crystal & space group & method & result \\
\hline
ZrMg$_4$N$_4$ & P$\bar{1}$, no. 2 & r2SCAN & electron effective mass m$_n$* (density of states) 0.40 m_0; effective DOS N$_c$ (T = 300 K) 6.2e+18 cm^-3; energy of the next conduction band above the lowest one 1.24 eV; effective mass of holes 3.0 m_0; valence band DOS mass 4.6 m_0; effective DOS N$_v$ (T = 300 K) 2.4e+20 cm^-3 \\
Au$_{14}$ZnSn & P4/mmm, tetragonal & r2SCAN & L* value 85; redness (a*) 6; b* value 14; C* (CIELAB color) 16 \\
BaYAu & P4/nmm & r2SCAN & ε$_1$ at 633 nm -3.0; ε$_2$ at 633 nm 10 \\
C$_{10}$H$_6$CdN$_{10}$O$_6$ & C2/c, no. 15 & r²SCAN+rVV10 & N 2p orbital occupancy per atom 3.0; normalized first moment of the occupied N 2p projected density of states about the VBM -5.00 eV; H 1s orbital occupancy per atom 0.7; normalized first moment of the occupied H 1s projected density of states about the VBM -6.18 eV \\
InRhCa$_2$Ba & P4/mmm, no. 123 & r2SCAN & Ba 5p orbital occupancy per atom 6.0; normalized first moment of the occupied Ba 5p projected density of states about E$_F$ -14.60 eV; Rh 4d orbital occupancy per atom 8.9; normalized first moment of the occupied Rh 4d projected density of states about E$_F$ -2.11 eV; In 5s orbital occupancy per atom 1.5; normalized first moment of the occupied In 5s projected density of states about E$_F$ -5.34 eV \\
Zn$_3$AuY & Cmcm, no. 63 & r2SCAN & bulk modulus K 94 GPa \\
Bi$_2$MgBaRb$_2$ & Pmc2$_1$, no. 26 & r²SCAN+rVV10 & Bi 6p orbital occupancy per atom 4.8; normalized first moment of the occupied Bi 6p projected density of states about the VBM -1.08 eV \\
ordered Zr$_{0.5}$Ti$_{1.5}$Ni & C2/m, no. 12 & r2SCAN & density of electronic states at ε$_F$ 0.81 per eV per atom \\
AuBrTe$_2$ & Cm & HSE06 & computed VBM–CBM gap 0.00 eV \\
PrRu3B2 & P6/mmm & r2SCAN & ΔE$_f$ -0.42 eV atom⁻¹ \\
NpGaAcO$_6$ & P312, no. 149 & r²SCAN shifted to the HSE06 gap & n$_o$(589 nm) 2.09; refractive index for 589 nm light polarised parallel to the c-axis 2.01 \\
HfZr2Zn6 & P6/mmm & r2SCAN & 450 nm reflectance 43 %; 550 nm reflectance 46 %; 633 nm reflectance 49 %; 650 nm reflectance 50 % \\